Simulation summary

Q: What does ωB97X-D3(BJ) give for the gas-phase ligand exchange Ni(CH2CHCH2)2 + AlH3 → NiH(CH2CHCH2) + AlH2(CH2CHCH2)?
A: The new Ni–H bond length in the first product is 1.49 angstrom, the Mayer bond order (MBO) of the newly formed Ni–H bond in the first product is 0.83, the Hirshfeld atomic charge of nickel in product 1 is 0.13 e, the interatomic distance R(Al-C) of the newly created bond in the second product is 2.01 angstrom, the second-product Mayer bond order for the newly created Al–C bond is 1.56 and the Hirshfeld charge of the aluminum atom in the second product is 0.39 e.

Q: What does PBE0-D3(BJ) give for gaseous NiHCl?
A: The coordination bond length Ni-H, central atom to ligand is 1.510 angstrom, the coordination bond length Ni-Cl, central atom to ligand is 2.105 angstrom, the IAO charge on the central Ni is 1.04 e and the QTAIM atomic charge q(Ni) at the central atom is 0.91 e.

Task: estimate the ωB97X-D3(BJ) result for gaseous NiH(dmap) (name: (1-dimethylamino-2-propoxo)hydridonickel).
Answer: Ni–H distance (center to ligand) 1.561 angstrom, Ni–O separation 1.813 angstrom, Ni–N separation 2.082 angstrom, H-Ni-N bond angle 106 degrees, H-Ni-O bond angle 153 degrees and N-Ni-O bond angle 87 degrees